DFT results

r2SCAN+D3(BJ) predicts that CH₆F₆N₃As in R-3m, rhombohedral has a mean electron mass of 0.99 electron masses.
r2SCAN predicts that CdBe4S3Te2 in Imm2 has a mean electron mass of 0.62 electron masses.
r2SCAN predicts that CsRbCa2As2 in P4mm has a mean electron mass of 0.25 electron masses.
r2SCAN gives O₆Sc₂Sr₃ in I4/mmm, tetragonal (sheared by +4.5% between the [100] and [001] axes) a mean electron mass of 1.32 electron masses.
r2SCAN+D3(BJ) gives Ga4SeS3 in Cm a mean electron mass of 0.20 electron masses.
r2SCAN predicts that B₃Ga₂N₅ in Cm, monoclinic ((010) in-plane biaxial strain of -1.5%) has a mean electron mass of 0.43 electron masses.
r2SCAN predicts that AuOSeY in Cmme, orthorhombic has a mean electron mass of 0.75 electron masses.
SCAN gives ILu₃O₄ in P4/mmm, tetragonal a mean electron mass of 0.79 electron masses.
LDA gives Hg₂Mg₃Se₅ in I-4m2, tetragonal ((001) in-plane biaxial strain of -0.75%) a mean electron mass of 0.09 electron masses.
LDA predicts that BrCl₂Cs in P6₃/mmc, hexagonal ((0001) in-plane biaxial strain of +3%) has a mean electron mass of 1.51 electron masses.
r2SCAN gives Ba₂O₅Sc₂ in C2/m, monoclinic a mean electron mass of 0.95 electron masses.
rev-vdW-DF2 gives HgB2C8N8 in P-3m1 (at 0.5 GPa) a mean electron mass of 1.35 electron masses.
rev-vdW-DF2 gives O₄Os in I-42m, tetragonal (at 1 GPa) a mean electron mass of 1.84 electron masses.
HISS+SOC gives CH₃Br in P2₁/c, monoclinic a mean electron mass of 1.33 electron masses.
r2SCAN predicts that AlBGaP₃ in Cm, monoclinic has a mean electron mass of 0.36 electron masses.
HSE06 predicts that Mg₅Se₄SnTe₂ in P3m1, trigonal has a mean electron mass of 0.85 electron masses.
LDA predicts that AlGaP₂ in Cm, monoclinic has a mean electron mass of 0.30 electron masses.
r2SCAN+D3(BJ) gives C₁₀H₁₂O₈ in P-1, triclinic (at 4.5 GPa) a mean electron mass of 3.74 electron masses.
PBEsol+D3(BJ) gives C₃H₂F₆O₄S₂ in P2₁, monoclinic (remark: doubtful) a mean electron mass of 5.49 electron masses.
rVV10 gives C9H5N in P-1 (at 4 GPa) (remark: doubtful) a mean electron mass of 2.92 electron masses.
PBEsol predicts that CdAl4Sb4Se in R3m (-1.2% uniaxial strain along [11-20]) has a mean electron mass of 0.10 electron masses.
PBEsol gives Ba₂MnS₃ in Pnma, orthorhombic (remark: not the ground state) a mean electron mass of 1.31 electron masses.
rev-vdW-DF2 predicts that GaInS₃ in Cmc2₁, orthorhombic ((010) in-plane biaxial strain of -2.4%) has a mean electron mass of 0.21 electron masses.
vdW-DF predicts that pyrite-type TiO2 in Pa-3 has a mean electron mass of 0.81 electron masses. As measured, TiO2 (anatase, I41/amd) has an electron mass of 1 m_e (approximate).
rVV10 predicts that YHCl2 in P63/mmc (-0.5% uniaxial strain along [1-100]) has a mean electron mass of 0.80 electron masses.
rSCAN gives K2PtCl6 in P4/mnc (remark: doubtful) a mean electron mass of 0.74 electron masses.
SCAN+rVV10 predicts that Cu₂Se₂TeTi in Imm2, orthorhombic ((001) in-plane biaxial strain of +3%) (remark: doubtful) has a mean electron mass of 1.29 electron masses.
MS2 predicts that Li3RhH6 in C2/m has a mean electron mass of 1.00 electron masses.
rVV10 predicts that S₂W in P-6m2, hexagonal (at 1.5 GPa) has a mean electron mass of 0.60 electron masses.
rVV10 gives CH₄N₂O in Pnma, orthorhombic a mean electron mass of 0.88 electron masses.
rev-vdW-DF2 predicts that F₆GeSr in Fm-3m, cubic has a mean electron mass of 0.64 electron masses.
r2SCAN+D4 predicts that CH2ClI in Pna21 (at 4 GPa) has a mean electron mass of 1.12 electron masses.